First-principles data

BaO4 (C2/c) | MACE-MPA-0 (machine-learned potential) | formation energy -1.32 eV/atom